Within PBE, Na3Li2F5 (space group R-3m) is found to have a calculated Eg of 7.0 eV.

Within PBEsol, trigonal CrMoN2 (space group P-3m1) is found to have a near-Fermi-level density of states (DOS, window half-width ≈ 0.2 eV) of 0.647 states/eV per atom.

Within MACE-MPA-0 (machine-learned potential), orthorhombic CeLaZn4 (space group Imm2) ((001) biaxial strain, ε∥ = +1.5%, ε⊥ = 0) is found to have a strain energy per atom of 3.438 meV/atom and an average of the two in-plane principal stresses (tension taken as positive) of 1.642 GPa.

Within rVV10, trigonal Ge2SbInTe5 (space group P3m1) (ε_biax = +1.2% in the (0001) plane) is found to have a near-Fermi-level density of states (DOS, window half-width ≈ 0.4 eV) of 0.282 states/eV per atom, a strain energy per atom of 1.608 meV/atom and an average of the two in-plane principal stresses (tension taken as positive) of 0.705 GPa.

trigonal PbCdS2 (space group P3m1) was studied in HSE06@PBE, where its calculated minimum direct band gap equals 2.546 eV.

Within optB88-vdW, trigonal Tl2As2TiS6 (space group P-3) is found to have a calculated Eg of 0.9 eV.

tetragonal strontium titanium oxide (ε_biax = +1.5% in the (001) plane) was studied in rigid-ion Morse (force field) (remark: doubtful), where its strain energy per atom equals 4.181 meV/atom and its average of the two in-plane principal stresses (tension taken as positive) equals 3.607 GPa.

Within WC, orthorhombic Sn2GeSiO8 (space group Cmm2) is found to have a hole effective mass mh* harmonically averaged over directions of 1.524 m0.

Within r2SCAN, RuCoNiSi6 (space group P3m1) is found to have a near-Fermi-level density of states (DOS, window half-width ≈ 0.2 eV) of 0.329 states/eV per atom.

Within PBE, ScHfCo2 (space group P4/mmm) (P4/mmm order with 67% unlike pairs) (remark: doubtful) is found to have a net spin moment of 0.3 μB per atom.

tetragonal zirconium titanate (space group P-4m2) (at 2 gigapascals) was studied in PBEsol (remark: doubtful), where its hole effective mass mh* harmonically averaged over directions equals 1.188 m0.

trigonal Mg2Cd2Se3Te (space group P3m1) (ε_biax = +3.6% in the (0001) plane) was studied in PBE, where its strain energy per atom equals 16.33 meV/atom and its average of the two in-plane principal stresses (tension taken as positive) equals 2.322 GPa.